When Si: silicon with 2 C and 1 Ni added, and 1 Si removed, structure 85ffaa is calculated with PBEsol, the relative energy (starting structure = 0) is -2.28 eV.